Calculated properties

Calculations on GdCo2Ge2 [I4/mmm] with PBEsol+U (remark: not the ground state) yield a magnetization M of 1.44 μB per atom.
Calculations on SrCrS2 [P4/nmm] (at the lattice parameters of BaCrS2) with DFT-LDA yield a magnetization M of 0.94 μB per atom.
Calculations on ordered Fe2Ga0.5Al2.5 [P4/mmm] (in the ferromagnetic phase) with DFT-LDA yield a magnetization M of 0.14 μB per atom.
Calculations on Fe7InN2 [Fm-3m] (-0.75% biaxial strain in the (001) plane) with GGA-PBEsol yield a magnetization M of 1.16 μB per atom.
Calculations on U2RhIn8 [P4/mmm] with PBEsol+SOC (remark: not the ground state) yield a magnetization M of 0.38 μB per atom.
With HSE06+D3(BJ), we obtain for HfVSn2S8 [P3m1] (in the ferromagnetic phase) a magnetization M of 0.08 μB per atom.
Calculations on Co2Ga2Se5 [P-3m1] (at the lattice parameters of Mn2Ga2Se5) with rVV10 yield a magnetization M of 0.22 μB per atom.
Calculations on Mg2VTaN4 [P2/m] with BEEF-vdW yield a magnetization M of 0.00 μB per atom.
Calculations on Mn2Zn2N [P4/mmm] with PBEsol+SOC (remark: doubtful) yield a magnetization M of 0.85 μB per atom.
With r2SCAN meta-GGA, we obtain for Zr2FeRh [Cmmm] a magnetization M of 0.23 μB per atom.
Calculations on Mn5W4 [P-3m1] with MS-PBEl yield a magnetization M of 0.22 μB per atom.
With r2SCAN meta-GGA, we obtain for Ca2CuAgNiO2S2 [I-4m2] a magnetization M of 0.15 μB per atom.
With HSE06 hybrid DFT, we obtain for MnCoPd2Ni2 [P2/m] a magnetization M of 1.52 μB per atom.
Calculations on Ca2RuO4 [Cmce] (at p = 16 GPa) with HSE06 hybrid DFT yield a magnetization M of 0.29 μB per atom.
Calculations on Mn2Ni3Au3 [Pmmm] with r2SCAN meta-GGA yield a magnetization M of 1.23 μB per atom.
With DFT-LDA, we obtain for CrS [P63/mmc] ((0001) biaxial strain, ε = +2.4%) a magnetization M of 0.00 μB per atom.